Within r²SCAN, Mg6PtSn2 (Immm) is found to have a λ_dip (reflectance) of 570 nm and a dip reflectivity R_dip of 37 %.
Within r²SCAN+rVV10, C14H10Cl4Fe2N8 (P21/c) is found to have a conduction-band effective mass along c of 9.4 m_0.
BaMnSe3 (P63/mmc) was studied in r²SCAN+rVV10, where its occupation n_5p per Ba atom equals 6.0, its normalized first moment of the occupied Ba 5p projected density of states about E_F equals -13.34 eV, its occupation n_3d per Mn atom equals 5.3, its normalized first moment of the occupied Mn 3d projected density of states about E_F equals -3.59 eV, its occupation n_4p per Se atom equals 4.8 and its normalized first moment of the occupied Se 4p projected density of states about E_F equals -2.76 eV.
Within r²SCAN, YbMgGa4 (P-6m2) is found to have an occupation n_4p per Ga atom of 2.3 and a normalized first moment of the occupied Ga 4p projected density of states about E_F of -3.49 eV.
Within r²SCAN+U shifted to the HSE06 gap, MgMoF6 (P-31c) is found to have a n_∞ of 1.57, an electronic dielectric constant of 2.46, a real part of the complex refractive index at 589 nm of 1.59, a zero-frequency electronic birefringence Δn(0) of 0.017, a birefringence value (Δn) at λ = 589 nm of 0.018 and a direct absorption edge (α = 1 μm⁻¹) of 5.27 eV.
K6Na3GaP4 (P63/mmc) was studied in r²SCAN+rVV10, where its distance to the convex hull equals 0.0 meV per atom, its cohesive energy (E_coh) equals 2.39 eV per atom and its mass density equals 2.25 g/cm3.
Within r²SCAN, BaCuAl (Pnma) is found to have an ε_2 at 0.5 eV excluding the intraband (Drude) term of 42, an ε_2 at 0.75 eV excluding the intraband (Drude) term of 50, an ε_2 at 1 eV excluding the intraband (Drude) term of 37, an ε_2 at 1.25 eV excluding the intraband (Drude) term of 27, an ε_2 at 1.5 eV excluding the intraband (Drude) term of 22 and an ε_2 at 2 eV excluding the intraband (Drude) term of 13.
C15H13N3O5 (P-1) was studied in r²SCAN+rVV10, where its Bader volume averaged over C sites equals 9.3 Å3, its Bader volume averaged over H sites equals 5.2 Å3, its Bader volume averaged over O sites equals 15.8 Å3 and its Bader volume averaged over N sites equals 11.2 Å3.